DFT results

r²SCAN predicts that magnesium hexafluorozirconate (space group Fm-3m, cubic) (remark: without LO-TO splitting) has a highest-frequency Γ mode without LO–TO splitting of 657 1/cm. r²SCAN predicts that LaAuO₂ (space group P6₃/mmc, hexagonal) has a density ρ of 7.87 g cm⁻³, a signed distance to the hull of all other phases (positive above) of 62 meV/atom and an energy of cohesion of 5.63 eV per atom. r²SCAN gives Sr₃Pb₅TeBr₁₄ (space group Imm2, orthorhombic) a volume per atom of 31.9 Å³/atom. G0W0@r2SCAN gives GeAsSe (space group C2/m, monoclinic) (start: r²SCAN) a lowest direct QP gap from one-shot GW starting from r2SCAN of 1.75 eV and an energy difference between the lowest direct and fundamental quasiparticle gaps (G₀W₀, r²SCAN starting point) of 0.00 eV.